DFT results

r2SCAN+U+rVV10 predicts that V2Te2O7F2 (space group P-1) (for T = 300 K) has a median free path (heat carriers) of 12 nm and a median lifetime (heat carriers) of 4.4 ps.
r2SCAN+rVV10 predicts that BaAuP (space group P2_13) has a field gradient Vzz (Au) of 60.2 ×10²¹ V/m² and a field gradient's asymmetry (Au) of 0.00.
r2SCAN predicts that N on O's site in amorphous In2O3 (mean over sites) (remark: the same calculation in HSE06 failed its lab check; a learned potential made the glass) has a transition level above valence band (+1/0) of 0.86 eV, a transition level above valence band (0/-1) of 0.92 eV and a transition level above valence band (+1/-1) of 0.89 eV.
r2SCAN+SOC gives Ni2Pt3Cu3 (space group Immm) a magnetic anisotropy constant of 0.032 MJ/m³ and a magnetic anisotropy energy of 0.010 meV per magnetic atom.
r2SCAN+SOC gives VMn2Pd9 (space group P4/mmm) a magnetic anisotropy constant of 1.02 MJ/m³, a magnetic anisotropy energy of 0.37 meV per magnetic atom, a magnetic anisotropy field of 4.9 T, a magnetic hardness parameter of 2.16 and a bound on the energy product of 55 kJ/m³.
r2SCAN with HSE06 band edges predicts that lanthanum replacing barium (LaBa) in Ba3SrO4 (space group Cmmm) (4f (0.25, 0.25, 0.5), growth limit minimizing the defect's ΔH_f) (remark: further charges may be stable) has a formation energy with Fermi level at valence band top (charge +1) of -3.40 eV and a formation energy with Fermi level at valence band top (charge 0) of -0.01 eV.
r2SCAN gives SrAu2In2 (space group I4/mmm) a field gradient Vzz (Au) of -11.3 ×10²¹ V/m² and a field gradient's asymmetry (Au) of 0.00.
r2SCAN predicts that AgMgIrF6 (space group P-31c) has a field gradient Vzz (Ir) of -3.60 ×10²¹ V/m², a field gradient's asymmetry (Ir) of 0.00, a quadrupole coupling size (Ir) of 71.1 MHz and a highest NQR line (Ir) of 35.5 MHz.